| crystal | space group | system | theory | adsorption energy of intact H2O (r²SCAN) [eV] |
|---|---|---|---|---|
| Ga9Ge2SiBiAs5(100) surface | C2, No. 5 | - | r2SCAN | -0.79 |
| NaBi12AlTe21 | P3 | (0001) surface | r2SCAN | -0.14 |
| Hf12Re5Os4Au5(001) surface | C2/m, No. 12 | - | r2SCAN | -1.25 |
| HfC3(0001) surface | P-3, No. 147 | - | r2SCAN | -0.10 |
| Nb4Rh17Te4(100) surface | C222, No. 21 | - | r2SCAN | -0.30 |
| AsTe2(20-1) surface | C2/m, No. 12 | - | r2SCAN | -0.28 |
| Hf3Au2C2(0001) surface | R-3m, No. 166 | - | r2SCAN | -0.27 |
| LaBi5Se4S4 | R-3m | (0001) surface | r2SCAN | -0.67 |
| Zr9Au4C6(0001) surface | R-3m, No. 166 | - | r2SCAN | -0.26 |
| TaNb2AuC2S(0001) surface | P3m1, No. 156 | - | r2SCAN | -0.27 |
| SnVO2 | R-3m | (0001) surface | r2SCAN | -0.56 |
| MnCo2Sn3(001) surface | Cmmm, No. 65 | - | r2SCAN | -0.51 |
| Cu3Ga4Se8(100) surface | Pm, No. 6 | - | r2SCAN | -0.43 |
| Hf5N6(0001) surface | P-3m1, No. 164 | - | r2SCAN | -0.49 |
| Ti2NbOs2Au2(001) surface | I4/mmm, No. 139 | - | r2SCAN | -0.23 |
| Co3GeSi2(100) surface | P21, No. 4 | - | r2SCAN | -0.60 |
| Ni4Cu4Al(301) surface | I4/mmm, No. 139 | - | r2SCAN | -0.48 |
| Co2Ni2Pt5 | I4/mmm | (109) surface | r2SCAN | -0.59 |
| Hf3Si2N6(0001) surface | R-3m, No. 166 | - | r2SCAN | -0.85 |
| Zr3GaN | Cmcm | (130) surface | r2SCAN | -1.00 |
| Hf3Ga2B4 | P-6m2 | (0001) surface | r2SCAN | -0.40 |
| Ru2Pt(0001) surface | R-3m, No. 166 | - | r2SCAN | -0.24 |
| TaVAuC(0001) surface | P-3m1, No. 164 | - | r2SCAN | -0.28 |
| LuPtB3(010) surface | Cmcm, No. 63 | - | r2SCAN | -0.55 |